| compound | case | method | remark | ΔE of reaction with adsorbates at infinite separation [eV] |
|---|---|---|---|---|
| surface reaction BI3_ads → BI2_ads + I_ads on Mo(110) with 23.2 × 10¹⁴ cm⁻² of preadsorbed B | A = 1.12 nm² | optB88-vdW//rev-vdW-DF2 | not checked against measurements; an adsorbed state may be short-lived | -0.65 |
| COH(a) → CO(a) + H(a) on the Ru(10-11) facet | - | RPBE//rev-vdW-DF2 | not checked against measurements | -0.60 |